## trigonal ThCs2I6 (P-3m1, trigonal)
CAM-B3LYP results
theoretical widest gap near the Fermi level: 6.898 eV
theoretical gap between filled and empty levels: 6.898 eV

## AlGaPbBr$_6$ (R3)
r2SCAN+D3(BJ) results
elastic constant C33: 17.40 GPa
elastic constant C44: 3.50 GPa
energy of mixing from Ga2PbBr6 and Al2PbBr6 in the R3 structure: -18.73 meV/atom
Poisson's ratio (Hill average): 0.282

## YNi$_4$Ga$_2$Al (R-3m), (10-10)-oriented surface, 3.5 Å thin film
GGA-PBEsol results
work function: 3.7 eV

## LaScGa$_6$ (P4/mmm), neutral N interstitial (N$_\text{i}$), supercell of 32 atoms
SOGGA results
density of states within about 0.4 eV of the Fermi level: 0.446 states/eV per atom